Calculated properties

isolated system of one neutral lithium atom and one neutral lutetium atom, lowest electronic state found, relative to the separate atoms by scalar-relativistic r²SCAN (remark: not checked against measurements) -> interaction energy ΔE_int at 0.4 Å 670.8 eV, interaction energy ΔE_int at 0.45 Å 480.9 eV, interaction energy ΔE_int at 0.5 Å 351.0 eV, interaction energy ΔE_int at 0.6 Å 197.8 eV, interaction energy ΔE_int at 0.7 Å 119.6 eV, interaction energy ΔE_int at 0.8 Å 75.89 eV
RuO4 adsorbed on amorphous SiO2 with 2.1 OSiMe3 and 2.1 OH per nm², coverage 0.69 per nm², intact by rev-vdW-DF2//r²SCAN+rVV10 (remark: not checked against measurements; distant slab atoms move, so it may depend on the cell's size; one small patch, and a learned potential made the glass; the surface is metastable, as it has a lower form; at best metastable, as a reacted form is lower in r2SCAN+rVV10) -> adsorption energy E_ads (negative = exothermic) -0.41 eV
the gas-phase ion-pair formation e⁻ + WCl5(OH) → WCl5⁺ + OH⁻ + e⁻ by PBE0-D3(BJ)//ωB97X-D3(BJ) (remark: not checked against measurements) -> thermodynamic threshold energy at 0 K 9.80 eV
β-Si3N4 (P63/m), Zn on Si's site, charge 0, spin 1, about Cs symmetry, nucleus: N with 2 Si at 1.74 to 1.75 Å and 1 Zn at 1.95 Å, with the most spin by DD-PBE0 on HSE06 geometries -> isotropic part of the nitrogen-14 hyperfine tensor 13.3 MHz, dipolar hyperfine coupling T of ¹⁴N (A∥ = A_iso + 2T) 17.9 MHz, e²Qq/h (¹⁴N) 4.37 MHz, ∫(ρ↑ − ρ↓) dV over the atom's Voronoi cell 0.739 electrons
diamond cubic silicon (Fd-3m), Cr_{i}-B_{Si}, charge +1, spin 2, about Cs symmetry by DD-PBE0 on HSE06 geometries -> total boron spin population 0.02 electrons, total chromium spin population 3.20 electrons, total silicon spin population 0.78 electrons
RuCp2 adsorbed on bare Al(111), coverage 0.91 per nm², intact by rev-vdW-DF2 (remark: the same calculation in r2SCAN+rVV10 missed its lab check) -> adsorption energy E_ads (negative = exothermic) -0.51 eV
gaseous Sb(SH), name: (sulfanyl)antimony by binary-encounter-Bethe (BEB) theory on Hartree-Fock orbitals with an ωB97M-V threshold (remark: not checked against measurements) -> total ionisation cross section σ_ion for 8 eV electrons 0.0135 Å², total ionisation cross section σ_ion for 10 eV electrons 0.516 Å², total ionisation cross section σ_ion for 12 eV electrons 1.49 Å², total ionisation cross section σ_ion for 15 eV electrons 3.14 Å², total ionisation cross section σ_ion for 20 eV electrons 5.41 Å², total ionisation cross section σ_ion for 30 eV electrons 7.91 Å²
gaseous GeMeF2, name: difluoro(methyl)germanium by ωB97M-V//ωB97X-D3(BJ) (remark: not checked against measurements) -> vertical ionization energy 9.42 eV, adiabatic IP 8.25 eV, VEA 1.81 eV, EA (adiabatic) 2.52 eV, vertical detachment energy of the anion 2.94 eV
gaseous Ti(MeCp)Cl3, name: trichloro(methylcyclopentadienyl)titanium by binary-encounter-Bethe (BEB) theory on Hartree-Fock orbitals with an ωB97M-V threshold (remark: not checked against measurements; Hartree-Fock's electronic state may differ from DFT's) -> total ionisation cross section σ_ion for 70 eV electrons 24.3 Å², total ionisation cross section σ_ion for 100 eV electrons 23.7 Å², total ionisation cross section σ_ion for 200 eV electrons 18.8 Å², total ionisation cross section σ_ion for 500 eV electrons 11.0 Å², total ionisation cross section σ_ion for 1000 eV electrons 6.67 Å²
isolated system of one neutral tantalum atom and one neutral gold atom, lowest electronic state found, head-on collision, by centre-of-mass energy by scalar-relativistic r²SCAN (remark: not checked against measurements) -> distance of closest approach r0 at E = 1000 eV 0.770 Å, distance of closest approach r0 at E = 3000 eV 0.584 Å
hexagonal silicon carbide (SiC) (P6_3mc), P substituting for C at the (0001) triple Shockley-type stacking fault, (5,3) in Zhdanov notation,, 4H polytype, Zhdanov numbers counted towards the Si face, charge +1 by r²SCAN (VASP) -> Q_Bader(P), site nearest the fault plane -2.1 e, minimum P–Si separation for the site nearest the fault plane 2.143 Å, P off-site displacement (site nearest the fault plane) 0.02 Å, Bader charge of P far from the fault -2.1 e, shortest nearest-neighbour distance d(P–Si) at a site remote from the fault 2.143 Å, off-center displacement of P far from the fault 0.03 Å
gaseous Si(O)Me2⁺, doublet, cation of: dimethyloxosilicon by ωB97X-D3(BJ) -> Hirshfeld atomic charge of Si 0.76 e, Hirshfeld atomic charge of O -0.08 e, Hirshfeld charge per methyl ligand 0.16 e, Hirshfeld spin population ρ_spin(Si) 0.04, Hirshfeld spin population ρ_spin(O) 0.88, Hirshfeld spin population ρ_spin of each coordinated methyl group 0.04
the aqueous equilibrium [Si(C2O4)(OH)3]⁻ + H2O ⇌ [Si(C2O4)(OH)4]²⁻ + H⁺, ligand, in any protonation state: oxalate by r²SCAN-D4/SMD//B3LYP-D4 with no outer waters and a literature proton hydration energy (remark: the same calculation in ωB97M-V/SMD missed its lab check; the method's mean absolute error on like measurements is 4.0 log units) -> acid dissociation constant (pKa) at 25 °C 13.8
amorphous In-Ga-Zn-O (In:Ga:Zn = 2:1:2), O atom (bonded to 1 In and 3 Zn; 3.57 Å from the defect) at an O vacancy (charge +2; the missing O was bonded to 1 Ga and 3 Zn; nearest metals Ga at 2.1 Å, Zn at 2.2 Å, Zn at 2.3 Å, Zn at 2.7 Å and Zn at 3.2 Å) by HSE06 on r²SCAN geometries (remark: such values missed their lab check; a learned potential made the glass; includes a lasting rearrangement of the glass) -> ¹⁷O quadrupole coupling C_Q (eQV_zz/h) -2.45 MHz
reaction CH3C(CH2)CH2* → tmm* + H* on Ru/Si-terminated CsCl-type RuSi(110), tmm: trimethylenemethane by RPBE//rev-vdW-DF2 (remark: not checked against measurements) -> energy of reaction with all species adsorbed separately 0.56 eV
the gas-phase dissociative ionization e⁻ + nPrSH → CH3CH2CH2S⁺ (rearranged) + H + 2 e⁻, parent molecule: 1-propanethiol by CCSD(T)//ωB97X-D3(BJ) (remark: not checked against measurements) -> thermodynamic threshold energy at 0 K 10.63 eV